Calculated properties

With vdW-DF-cx, we obtain for β-gallium(II) selenide [P6_3/mmc] a magnetic moment per atom of 0.00 μB per atom.
Calculations on CoNdC2 [Cc] with r2SCAN (remark: 4f moments left out; the magnetic order is undecided) yield a magnetic moment per atom of 0.00 μB per atom.
With r²SCAN+rVV10, we obtain for VCu3SeS3 [R3m] a magnetic moment per atom of 0.00 μB per atom.
Calculations on Ga2In7Ni9 [P-62m] with r2SCAN yield a phonon-limited electrical resistivity at 300 K in the lowest-resistivity direction of 3.64 μΩ cm, an electrical resistivity anisotropy ratio (max/min) of 8.49, a r2SCAN electron-phonon resistivity at 77 K in the Ziman approximation of 1.42 μΩ cm, a phonon-limited temperature coefficient of resistivity α (r2SCAN, 300 K) of 0.360 % per K, an electron transport lifetime τtr at 300 K (Drude model, r2SCAN) of 21.3 fs and a r2SCAN plasma frequency of 5.09 eV.